Simulation summary

Task: estimate the DFT-r2SCAN result for ZrTiSiGe in Pm.
Answer: formation energy -0.81 eV per atom

Task: estimate the DFT-PBE result for MoGeSi in I4mm (remark: doubtful: it includes the strain energy of another functional's geometry).
Answer: formation energy -0.25 eV per atom

Q: What does revPBE give for B2PSb in R3m (remark: doubtful: it includes the strain energy of another functional's geometry)?
A: The formation energy is 0.15 eV per atom.

Task: estimate the DFT-PBEsol result for GaAlAsSb in R3m.
Answer: formation energy -0.23 eV per atom

Q: What does DFT-PBE give for Bi2AlRuO6 in R3 (superlattice, 2/2 stacking)?
A: The formation energy is -1.47 eV per atom.

Q: What does DFT-PBEsol give for HfWN2 in P-6m2?
A: The formation energy is -0.99 eV per atom.

Task: estimate the rev-vdW-DF2 result for Sn2Ge2SeSTe2 in Pm (1 + 1 superlattice).
Answer: formation energy -0.24 eV per atom

Task: estimate the DFT-PBEsol result for CsK3Cd2Hg2Sb4 in Pm (superlattice, 1/1 stacking) (remark: doubtful: it includes the strain energy of another functional's geometry).
Answer: formation energy -0.36 eV per atom

Q: What does DFT-r2SCAN give for LaScAl2O6 in P4/mmm (superlattice, 1/1 stacking)?
A: The formation energy is -3.44 eV per atom.

Task: estimate the DFT-r2SCAN result for TaNb5C6 in P-62m.
Answer: formation energy -0.60 eV per atom

Q: What does WC give for MoWGe2Si2 in Cmm2 (superlattice, 2/2 stacking) (remark: doubtful: it includes the strain energy of another functional's geometry)?
A: The formation energy is -0.28 eV per atom.

Task: estimate the DFT-PBEsol result for AlAg in P4/nmm.
Answer: formation energy -0.10 eV per atom

Q: What does SevenNet-l3i5 (machine-learned potential) give for GdLaO3 in P3m1?
A: The formation energy is -3.43 eV per atom.

Task: estimate the rSCAN result for Zr2GeSiO8 in I-4 (remark: doubtful: it includes the strain energy of another functional's geometry).
Answer: formation energy -3.13 eV per atom

Q: What does PET-OMAD-S (machine-learned potential) give for ordered Ga0.5Al0.5Sb in R3m?
A: The formation energy is -0.12 eV per atom.

Task: estimate the DFT-PBEsol result for PdPtGeSi in Pm (superlattice, 1/1 stacking) (remark: doubtful: it includes the strain energy of another functional's geometry).
Answer: formation energy -0.58 eV per atom

Q: What does DFT-PBE give for ordered Zr0.5Ti0.5N in C2/m (remark: doubtful: it includes the strain energy of another functional's geometry)?
A: The formation energy is -1.70 eV per atom.

Q: What does PET-MAD-S 1.6 (machine-learned potential) give for Cs4LiAgBi2 in C2/m (1 + 1 superlattice)?
A: The formation energy is -0.50 eV per atom.

Q: What does DFT-PBE give for HfWO4 in P21?
A: The formation energy is -2.52 eV per atom.

Q: What does DFT (LDA) give for BaSrCl4 in Pmmn (2 + 2 superlattice) (remark: doubtful: it includes the strain energy of another functional's geometry)?
A: The formation energy is -2.73 eV per atom.

Q: What does DFT-PBE give for HfZrTi2Nb2N6 in P3m1 (1 + 1 superlattice) (remark: doubtful: it includes the strain energy of another functional's geometry)?
A: The formation energy is -1.44 eV per atom.

Q: What does DFT (LDA) give for NbWSe2S2 in P-6m2 (superlattice, 4/4 stacking) (remark: doubtful: it includes the strain energy of another functional's geometry)?
A: The formation energy is -0.93 eV per atom.

Task: estimate the MACE-MPA-0 (machine-learned potential) result for Ni4SiGe3 in Pm.
Answer: formation energy -0.35 eV per atom

Task: estimate the PET-OMat-S (machine-learned potential) result for AgPb in P4/nmm (2 + 2 superlattice).
Answer: formation energy 0.03 eV per atom